Simulation summary

At the r2SCAN+rVV10 level, the SnGeSe$_2$ (010) surface in Pmc2$_1$ (terminated by Sn over 2 Se) shows a surface energy per unit area of 0.37 J m-2.

At the r2SCAN meta-GGA level, the (11-1) surface of Sr3CuPtO6 in C2/c (ending in Sr over Sr and 2 O) shows a surface energy per unit area of 1.00 J m-2.

At the r2SCAN meta-GGA level, the SrBON (001) surface in P2$_1$/c (terminated by O over O and Sr$_2$B$_2$N) shows a surface energy per unit area of 0.89 J m-2.

At the r2SCAN+rVV10 level, the C$_6$H$_6$CuN$_5$ (001) surface in Pmmn (terminated by N over 2 C, 2 N (out of N$_2$H$_2$), 2 H (out of N$_2$H$_2$), Cu, C$_2$H$_4$ and 2 N) shows a surface energy per unit area of 0.20 J m-2.

According to r2SCAN meta-GGA, the NaPb$_2$IO$_6$ (001) surface in P2$_1$/c (terminated by Pb over O) has a surface energy per unit area of 0.59 J m-2.

At the r2SCAN meta-GGA level, the ZrRhP (100) surface in Pnma (terminated by Zr over Rh) shows a surface energy per unit area of 2.40 J m-2.

According to r2SCAN meta-GGA, the SrGa$_2$Sb$_2$O$_7$ (10-14) surface in R32 (terminated by O over Ga, O and SbO) has a surface energy per unit area of 0.79 J m-2.

At the r2SCAN meta-GGA level, the (010) surface of Zn3MoN4 in Pmn21 (ending in Zn2N2 over ZnMoN) shows a surface energy per unit area of 0.98 J m-2.

At the r2SCAN meta-GGA level, the monoclinic LaPt$_2$Ge$_2$ (001) surface in P2$_1$/c (terminated by Pt over LaPtGe) shows a surface energy per unit area of 1.16 J m-2.

According to r2SCAN meta-GGA, the GaRhO$_3$ (01-12) surface in R-3 (terminated by 2 O over Ga) has a surface energy per unit area of 1.54 J m-2.

At the r2SCAN+rVV10 level, the NbS$_2$Cl$_2$ (001) surface in C2/m (terminated by S over 2 Cl, S and 2 Nb) shows a surface energy per unit area of 0.13 J m-2.

According to r2SCAN meta-GGA, the Ag$_3$SbO$_4$ (110) surface in P4$_1$22 (terminated by AgO over SbO$_2$) has a surface energy per unit area of 0.68 J m-2.